DFT results

compound & symmetry & functional & remark & result \\
\hline
Zr$_2$C & R$\bar{3}$m & DFT (r2SCAN) & - & bulk modulus K 124 GPa \\
Zr$_4$GeSi & I422 & DFT (PBEsol) & without LO-TO splitting & highest-frequency Γ mode without LO–TO splitting 326 cm^-1 \\